Relaxed structures from a DFT study of the reaction GaCH3(g) + H* → GaH(CH3)* (insertion in a surface bond) at a surface Ge atom on H-covered Ge(110)

They can include metastable forms and reference structures, such as a clean host or a free molecule. Learned potentials proposed many of the starting structures, and made any amorphous part.

A slab (CGaGe60H27), relaxed in r2SCAN+rVV10 with the first 24 atoms held:
89
Lattice="12.0007 0 0 0 11.3144 0 0 0 27.5" pbc="T T F"
H 0 0.889 6
H 4 0.889 6
H 8.001 0.889 6
H 2 3.354 6
H 6 3.354 6
H 10.001 3.354 6
H 0 6.546 6
H 4 6.546 6
H 8.001 6.546 6
H 2 9.011 6
H 6 9.011 6
H 10.001 9.011 6
Ge 0 0 7.257
Ge 4 0 7.257
Ge 8.001 0 7.257
Ge 2 4.243 7.257
Ge 6 4.243 7.257
Ge 10.001 4.243 7.257
Ge 0 5.657 7.257
Ge 4 5.657 7.257
Ge 8.001 5.657 7.257
Ge 2 9.9 7.257
Ge 6 9.9 7.257
Ge 10.001 9.9 7.257
Ge 0 1.417 9.236
Ge 4 1.416 9.238
Ge 8.001 1.417 9.234
Ge 2 2.827 9.238
Ge 6 2.827 9.236
Ge 10.001 2.827 9.235
Ge 0.001 7.072 9.236
Ge 4 7.072 9.234
Ge 8.001 7.072 9.237
Ge 2 8.484 9.233
Ge 6 8.484 9.233
Ge 10.002 8.486 9.237
Ge 0.001 0.007 11.231
Ge 3.999 0.007 11.234
Ge 7.999 0.004 11.224
Ge 2 4.236 11.236
Ge 6 4.238 11.231
Ge 10.003 4.239 11.226
Ge 0.001 5.654 11.225
Ge 3.999 5.652 11.222
Ge 8.002 5.653 11.227
Ge 2 9.906 11.219
Ge 5.999 9.905 11.218
Ge 10 9.905 11.227
Ge 0.004 1.417 13.231
Ge 3.994 1.411 13.241
Ge 7.999 1.415 13.22
Ge 2.001 2.841 13.249
Ge 5.996 2.827 13.23
Ge 9.999 2.826 13.221
Ge 4.002 7.083 13.202
Ge 8.002 7.071 13.215
Ge 11.997 7.067 13.215
Ge 1.995 8.48 13.201
Ge 6.006 8.489 13.203
Ge 10.002 8.486 13.215
Ge 1.989 4.291 15.219
Ge 6.003 4.27 15.199
Ge 9.998 4.257 15.188
Ge 8.004 5.648 15.192
Ge 4.001 5.659 15.177
Ge 11.981 5.662 15.202
Ge 2.003 9.901 15.178
Ge 6.019 9.9 15.184
Ge 10.001 9.906 15.193
Ge 0 11.289 15.199
Ge 4.012 11.275 15.211
Ge 8.006 11.297 15.188
H 7.998 0.874 16.444
H 9.994 3.362 16.442
H 8.007 6.546 16.444
H 3.99 6.591 16.432
H 11.963 6.568 16.442
H 1.938 8.898 16.41
H 6.048 8.98 16.414
H 9.997 9.01 16.446
H 4.006 0.85 16.47
H 0.013 0.862 16.459
H 2.01 3.399 16.474
H 5.991 3.381 16.457
Ga 2.611 7.673 17.981
H 4.237 9.79 18.127
H 5.104 8.317 18.582
C 4.14 8.831 18.643
H 3.948 9.043 19.702

A slab (CGaGe60H27), relaxed in r2SCAN+rVV10 with the first 24 atoms held:
89
Lattice="12.0007 0 0 0 11.3144 0 0 0 27.5" pbc="T T F"
H 0 0.889 6
H 4 0.889 6
H 8.001 0.889 6
H 2 3.354 6
H 6 3.354 6
H 10.001 3.354 6
H 0 6.546 6
H 4 6.546 6
H 8.001 6.546 6
H 2 9.011 6
H 6 9.011 6
H 10.001 9.011 6
Ge 0 0 7.257
Ge 4 0 7.257
Ge 8.001 0 7.257
Ge 2 4.243 7.257
Ge 6 4.243 7.257
Ge 10.001 4.243 7.257
Ge 0 5.657 7.257
Ge 4 5.657 7.257
Ge 8.001 5.657 7.257
Ge 2 9.9 7.257
Ge 6 9.9 7.257
Ge 10.001 9.9 7.257
Ge -0.001 1.417 9.235
Ge 4 1.417 9.238
Ge 8 1.416 9.236
Ge 2 2.827 9.237
Ge 6 2.828 9.239
Ge 10 2.827 9.235
Ge 0 7.072 9.237
Ge 4 7.072 9.235
Ge 8 7.071 9.236
Ge 2 8.484 9.234
Ge 6 8.484 9.233
Ge 9.999 8.485 9.238
Ge 0 0.004 11.226
Ge 4.001 0.006 11.234
Ge 7.999 0.007 11.232
Ge 2 4.238 11.232
Ge 5.999 4.236 11.237
Ge 9.999 4.238 11.227
Ge 4 5.653 11.223
Ge 7.999 5.654 11.226
Ge 11.999 5.654 11.228
Ge 2 9.905 11.219
Ge 6 9.905 11.219
Ge 10 9.904 11.228
Ge 0 1.414 13.222
Ge 4.003 1.409 13.242
Ge 7.995 1.419 13.23
Ge 2.003 2.827 13.231
Ge 5.997 2.84 13.249
Ge 10.002 2.826 13.222
Ge 3.997 7.082 13.203
Ge 8.003 7.066 13.217
Ge 11.998 7.071 13.217
Ge 1.993 8.489 13.204
Ge 6.004 8.48 13.201
Ge 9.998 8.486 13.217
Ge 1.997 4.269 15.2
Ge 6.01 4.289 15.22
Ge 10.002 4.258 15.189
Ge 11.996 5.648 15.193
Ge 3.997 5.659 15.178
Ge 8.018 5.66 15.205
Ge 1.981 9.896 15.186
Ge 6 9.903 15.175
Ge 9.999 9.908 15.195
Ge 3.987 11.273 15.213
Ge 8 11.292 15.199
Ge 11.996 11.296 15.19
H 0.002 0.873 16.446
H 10.006 3.362 16.442
H 11.994 6.546 16.445
H 4.01 6.589 16.434
H 8.035 6.565 16.446
H 6.074 8.898 16.405
H 1.951 8.973 16.415
H 9.999 9.011 16.447
H 3.995 0.85 16.469
H 7.985 0.863 16.459
H 2.01 3.381 16.458
H 5.989 3.396 16.475
Ga 5.399 7.701 17.985
H 3.715 9.784 18.009
C 3.905 8.911 18.639
H 2.963 8.367 18.755
H 4.197 9.277 19.631

A slab (CGaGe60H27), relaxed in r2SCAN+rVV10 with the first 24 atoms held:
89
Lattice="12.0007 0 0 0 11.3144 0 0 0 27.5" pbc="T T F"
H 0 0.889 6
H 4 0.889 6
H 8.001 0.889 6
H 2 3.354 6
H 6 3.354 6
H 10.001 3.354 6
H 0 6.546 6
H 4 6.546 6
H 8.001 6.546 6
H 2 9.011 6
H 6 9.011 6
H 10.001 9.011 6
Ge 0 0 7.257
Ge 4 0 7.257
Ge 8.001 0 7.257
Ge 2 4.243 7.257
Ge 6 4.243 7.257
Ge 10.001 4.243 7.257
Ge 0 5.657 7.257
Ge 4 5.657 7.257
Ge 8.001 5.657 7.257
Ge 2 9.9 7.257
Ge 6 9.9 7.257
Ge 10.001 9.9 7.257
Ge 0.001 1.416 9.237
Ge 4.001 1.416 9.239
Ge 8.001 1.416 9.235
Ge 2.001 2.827 9.239
Ge 6.001 2.826 9.236
Ge 10.001 2.826 9.235
Ge 0.002 7.073 9.234
Ge 4.001 7.075 9.231
Ge 8.001 7.072 9.238
Ge 2.001 8.486 9.235
Ge 6.001 8.486 9.237
Ge 10.002 8.486 9.238
Ge 0.002 0.007 11.233
Ge 4.001 0.008 11.237
Ge 8.001 0.005 11.227
Ge 2.003 4.237 11.235
Ge 6.002 4.237 11.232
Ge 10.003 4.238 11.228
Ge 0.002 5.653 11.219
Ge 4.002 5.652 11.214
Ge 8.003 5.653 11.229
Ge 2.002 9.906 11.224
Ge 6.001 9.905 11.226
Ge 10.002 9.905 11.228
Ge 0.008 1.416 13.236
Ge 3.999 1.405 13.249
Ge 8.004 1.415 13.223
Ge 2.007 2.839 13.247
Ge 5.998 2.824 13.23
Ge 10.004 2.826 13.225
Ge 4.006 7.079 13.191
Ge 8.002 7.074 13.216
Ge 11.999 7.072 13.202
Ge 2.001 8.479 13.206
Ge 6.006 8.492 13.216
Ge 10.002 8.489 13.217
Ge 1.991 4.288 15.22
Ge 6.005 4.268 15.197
Ge 9.997 4.262 15.192
Ge 4.005 5.656 15.161
Ge 8.002 5.653 15.194
Ge 11.984 5.661 15.182
Ge 2.005 9.892 15.189
Ge 6.018 9.897 15.204
Ge 10.003 9.911 15.195
Ge 0.007 11.286 15.204
Ge 4.011 11.27 15.218
Ge 8.005 11.297 15.19
H 8.008 0.879 16.443
H 8.003 6.549 16.447
H 11.946 6.59 16.409
H 4.098 6.68 16.374
H 2.025 8.967 16.441
H 6.028 8.992 16.447
H 9.996 9.01 16.445
H 0.018 0.864 16.46
H 3.996 0.85 16.472
H 2.002 3.399 16.476
H 5.986 3.385 16.459
H 10.007 3.375 16.45
H 1.34 6.129 18.104
Ga 3.524 7.643 18.104
H 2.734 5.207 18.675
C 2.249 6.188 18.709
H 1.946 6.374 19.744
